Calculated properties

Compound & Symmetry & System & Functional & Remark & Ionization potential [eV] \\
\hline
VOF3 & P2_1/c, #14 & two-dimensional crystal, 1 layer & r²SCAN & - & 10.25 \\
Fe2Nb2O7 & C2/m, #12 & (010) surface, 4.0 Å film & HSEsol & doubtful: this k-mesh is coarse for a metal & 6.20 \\
Cs2RuCl6 & Fm-3m & (110) surface, 10.7 Å film & r²SCAN & - & 5.95 \\
ScBi2SbSe6 & Cm, #8 & two-dimensional crystal, 2 layers & r²SCAN-L & doubtful & 5.75 \\
Tl3SeF & P21/m & (010) surface, 8.4 Å film & HSE06 & - & 4.66 \\
Al4PAs2Sb & I-42m & (100) surface, 14.4 Å film & LDA & - & 5.16 \\
Sn2PtS5Se & Cm, #8 & two-dimensional crystal, 2 layers & vdW-DF-C09 & doubtful & 6.17 \\
SrGaAlSe4 & P4/nbm, #125 & (101) surface, 12.0 Å film & BEEF-vdW & - & 5.98 \\
InBr3 & C2/m, #12 & two-dimensional crystal, 1 layer & PBEsol+D3(BJ) & - & 7.31 \\
CoSbS3 & C2/m, #12 & two-dimensional crystal, 1 layer & r²SCAN+rVV10 & - & 5.23 \\
La2WN4 & Fddd, #70 & (010) surface, 13.3 Å film & rev-vdW-DF2 & - & 4.38 \\
BaCdBiF & - & (100) surface slab, about 9 Å thick (on the ordered crystal's own axes), with As for the outermost Bi & r²SCAN & - & 2.67 \\
LiInSi2O6 & C2/c, #15 & (001) surface, 10.1 Å film & vdW-DF & - & 6.02 \\
Bi5SbS2Te7 & Cm, #8 & two-dimensional crystal, 1 layer & HSE06+D3(BJ) & - & 5.79 \\
Sn2S3Se & Cm, #8 & two-dimensional crystal, 1 layer & r²SCAN+D3(BJ) & doubtful & 6.74 \\
Ba2Bi2S5 & C2/m, #12 & (110) surface, 9.7 Å film & LDA & - & 4.04 \\
SnTiO3 & P2_1/m, #11 & (010) surface, 7.5 Å film & r²SCAN & - & 6.14 \\
orthorhombic AgInSe2 & - & (010) surface, 4.3 Å film & HSEsol & - & 6.23 \\
YH2Cl & P6/mmm, #191 & (11-20) surface, 3.8 Å film & PBEsol & - & 5.90 \\
HgTeSe2 & C2/m, #12 & two-dimensional crystal, 5 layers & HSEsol & - & 5.46 \\
SbSe2 & C2/m, #12 & two-dimensional crystal, 2 layers & revTPSS & - & 5.10 \\
Pb2SnSTe2 & P-3m1, #164 & (11-20) surface, 4.4 Å film & r²SCAN & - & 4.71 \\
ScIn2N3 & Immm, #71 & (010) surface, 7.0 Å film & r²SCAN+rVV10+SOC & - & 4.28 \\
HgPbO3 & R-3, #148 & (11-20) surface, 11.6 Å film & SCAN & - & 6.79 \\